{"compound": "Bi2GeO5", "space_group": "Cmc2_1", "method": "DD-r2SCANH with spin-orbit coupling", "calculated band gap [eV]": 4.1, "measured": "Bi2GeO5 (orthorhombic, Cmc21): optical gap 3.35 eV (powder, nanostructure, from absorption edge near 370 nm, nanosheet microflowers, UV-vis diffuse reflectance)"}
{"compound": "Ti2SnO6", "space_group": "P-31m", "system": "gap: HSE06, wavelength: 193, thickness: 500", "method": "an independent-particle absorption spectrum (r2SCAN, shifted to HSE06's gap)", "calculated absorption onset relative to the band gap [eV]": 0.71, "n at 193 nm": 2.00, "refractive-index anisotropy at 193 nm": 0.116}
{"compound": "Zr2Co2Pb", "space_group": "Cmmm", "method": "G₀W₀@r2SCAN", "τ_e at 2 eV (G₀W₀) [fs]": 6.5, "λ_IMFP of electrons at an energy of 2 eV (G0W0) [nm]": 1.37, "λ_IMFP of electrons at an energy of 5 eV (G0W0) [nm]": 0.7, "inelastic lifetime τ of 2 eV holes in the G0W0 approximation [fs]": 4.9, "hole λ_inel (2 eV, G₀W₀) [nm]": 0.7}
{"compound": "Pu6Tl2C", "space_group": "Fm-3m", "method": "Meep, on r2SCAN", "extinction ratio of the wire grid at 365 nm [dB]": 24.1, "wire-grid transmittance T at λ = 365 nm [%]": 65}
{"compound": "1T-ZrTe2", "space_group": "P-3m1", "method": "rev-vdW-DF2", "ρ [g/cm^3]": 6.43, "ΔE vs. competing phases [meV atom⁻¹]": -52, "DOS(E_F) [per eV per atom]": 0.33, "measured": "density 6.38 g/cm³"}
{"compound": "Ni6AlSi", "space_group": "P4/mmm", "method": "r²SCAN", "ΔH_f [eV atom⁻¹]": -0.4}
{"compound": "Ce3Ga", "space_group": "Pm-3m", "method": "r²SCAN", "modulus of rigidity (G) [GPa]": 32, "elastic modulus (E) [GPa]": 76}
{"compound": "Lu2HgO4", "space_group": "C2/m", "system": "temperature: 300, grain: 20", "method": "Boltzmann equation in PET-MAD, on a structure that the potential relaxed and DFT didn't", "average lattice thermal conductivity at 300 K from the Boltzmann transport equation with a machine-learned potential [W/mK]": 4.64, "phonon thermal conductivity in the direction of highest conductivity at 300 K from Boltzmann transport calculations with an ML potential [W/mK]": 5.55, "lattice contribution to the thermal conductivity at 300 K, minimized over direction (Boltzmann equation, ML interatomic potential) [W/mK]": 3.84, "κ_L,max/κ_L,min at 300 K (MLIP, BTE)": 1.44, "isotopically pure mean κ_L at 300 K (MLIP, BTE) [W/mK]": 4.66, "avg. phonon linewidth/frequency (300 K, BTE, ML potential) [%]": 2.37}
{"compound": "Ag2MgGeO4(1 2 3) surface", "space_group": "I-4", "method": "r²SCAN", "remark": "may be polar", "specific surface energy [J/m²]": 1.1}
{"compound": "α-NaFeO2-type SrHfN2", "system": "temperature: 300, mass of: Hf, mass: 91.2", "method": "Boltzmann equation in r2SCAN, with Hf's mass set to 91.2", "wave-like tunneling fraction of the lattice thermal conductivity at 300 K from the Boltzmann transport equation in r2SCAN with the mass of one element altered [%]": 3.92, "4-phonon to total scattering rate ratio τ_4ph⁻¹/τ_tot⁻¹ for heat-carrying modes with one element's mass rescaled (phonon BTE, r2SCAN, 300 K) [%]": 15.7, "phonon MFP at 50% κ_L accumulation at 300 K from the r2SCAN BTE with the atomic mass of one element modified [nm]": 11.2, "lattice thermal conductivity along the a axis at 300 K from the Boltzmann transport equation in r2SCAN with the atomic mass of one element changed [W/mK]": 8.26, "κ_l,b (300 K, BTE, r2SCAN, mass substitution on one element) [W/mK]": 8.26, "c-axis lattice thermal conductivity at 300 K from the Boltzmann transport equation in r2SCAN with the atomic mass of one element altered [W/mK]": 7.30}
{"compound": "Ni5ZrO4(BO3)2", "space_group": "Pmc2_1", "method": "r2SCAN+U, with HSE06's ε∞", "highest zone-centre phonon wavenumber with the longitudinal-optical (LO) correction [1/cm]": 1341}
{"compound": "YAu2Si2", "space_group": "I4/mmm", "method": "r2SCAN, from the optical spectrum", "conduction-electron plasma energy [eV]": 4.99}
{"compound": "VTc2Si", "space_group": "Fm-3m", "method": "r²SCAN", "bulk modulus [GPa]": 280}
{"compound": "K5BiO5", "space_group": "C2", "method": "r²SCAN", "volume [A^3/atom]": 20}
{"compound": "LiLaF4", "space_group": "I41/a", "method": "r²SCAN", "ρ [g/cm^3]": 4.48, "ΔE vs. competing phases [meV atom⁻¹]": 43, "cohesive energy [eV atom⁻¹]": 5.52}
{"compound": "TmPtGe2", "space_group": "Immm", "system": "compare: mixture", "method": "RPBE", "remark": "4f levels left out", "GGA-RPBE atomic volume [A^3/atom]": 19.79, "energy of formation E_f at the RPBE level [eV atom⁻¹]": -0.788}
{"compound": "KBaGdMo3O12", "space_group": "C2", "method": "r2SCAN+U", "d_33,max [pC/N]": 1.0, "maximum longitudinal piezoelectric stress coefficient [C m⁻²]": 0.05, "maximum effective transverse piezoelectric coefficient e31,f [C m⁻²]": 0.09, "piezoelectric d coefficient for hydrostatic loading [pC/N]": 0.3, "minimum principal piezoelectric strain coefficient for a field along the polar axis [pC/N]": -1.3, "largest shear component of the piezoelectric tensor d_ij [pC/N]": 2.6}
{"compound": "Ba3Hf2O7", "space_group": "I4/mmm", "method": "r²SCAN", "ρ [g/cm^3]": 7.70, "ΔE vs. competing phases [meV atom⁻¹]": -1, "cohesive energy [eV atom⁻¹]": 6.75}
{"compound": "Mg4AgZn(1 1 1) surface", "space_group": "I422", "method": "r²SCAN", "specific surface energy [J/m²]": 0.9}
{"compound": "W5N6", "space_group": "P6_3/mcm", "method": "r2SCAN+rVV10", "volume [A^3/atom]": 10}
{"compound": "NiIrP", "space_group": "Pnma", "method": "r²SCAN", "ρ [g/cm^3]": 12.20, "ΔE vs. competing phases [meV atom⁻¹]": 115, "DOS(E_F) [per eV per atom]": 0.31}
{"compound": "Ca2YW2O8(AsO4)", "space_group": "I4_1/a", "method": "r2SCAN+rVV10", "magnetic moment [μ_B/atom]": 0.0}
{"compound": "Y2CuSn6", "space_group": "Cmmm", "system": "(111) surface", "method": "r²SCAN", "specific surface energy [J/m²]": 0.8}
{"compound": "Ti4Cd3(0 0 1) surface", "space_group": "I4/mmm", "method": "r²SCAN", "specific surface energy [J/m²]": 1.4}
{"compound": "tetragonal Sr2MgWO6", "method": "r2SCAN+U", "volume [A^3/atom]": 12}
{"compound": "AgCu2SbTe4", "space_group": "I-42m", "method": "r2SCANh", "calculated minimum direct energy gap [eV]": 0.28, "ρ [g/cm^3]": 6.12, "ΔE vs. competing phases [meV atom⁻¹]": 3}
{"compound": "Ni2Bi3", "space_group": "R-3c", "method": "r2SCAN+rVV10", "ρ [g/cm^3]": 11.31, "ΔE vs. competing phases [meV atom⁻¹]": 26, "cohesive energy [eV atom⁻¹]": 3.45, "DOS(E_F) [per eV per atom]": 0.54}
{"compound": "RuP4", "space_group": "C222_1", "method": "r²SCAN", "lattice thermal conductivity along the a axis at 300 K from the Boltzmann transport equation with r2SCAN [W/mK]": 31.70, "κ_lat,b (300 K, BTE, r2SCAN) [W/mK]": 27.64, "c-axis κ_lat at 300 K from first-principles Boltzmann transport (r²SCAN) [W/mK]": 23.18, "Λ at κ_cum/κ_L = 0.5 (r2SCAN phonon BTE, 300 K) [nm]": 97.2, "mean κ_lat at 300 K with no phonon–isotope scattering (r2SCAN phonon BTE) [W/mK]": 28.52, "four-phonon scattering rate of heat-carrying phonons normalized to their total rate at 300 K (Boltzmann equation, r2SCAN functional) [%]": 1.9}
{"compound": "tetragonal PtS", "method": "r²SCAN", "ρ [g/cm^3]": 10.10, "ΔE vs. competing phases [meV atom⁻¹]": -124, "cohesive energy [eV atom⁻¹]": 4.86, "measured": "density 10.25 g/cm³, cohesive energy 921 kJ/mol (heats of formation)"}
{"compound": "CaErTe2(10-17) surface", "space_group": "R-3m", "method": "r2SCAN+rVV10", "WF [eV]": 3.1}
{"compound": "AgCuZnGeTe4", "space_group": "I-4", "method": "HSE06+D3", "calculated band gap [eV]": 0.5}
{"compound": "LiCu2PS4", "space_group": "I-42m", "method": "Boltzmann equation in r2SCAN", "lattice thermal conductivity anisotropy ratio κ_max/κ_min at 300 K (BTE, r2SCAN)": 1.12, "r2SCAN BTE phonon thermal conductivity κ_ph in the direction of poorest heat conduction at 300 K [W/mK]": 4.79, "mean relative phonon linewidth at 300 K (r2SCAN) [%]": 3.6, "lattice thermal conductivity (κ_xx + κ_yy + κ_zz)/3 at 300 K (r2SCAN, BTE) [W/mK]": 4.98}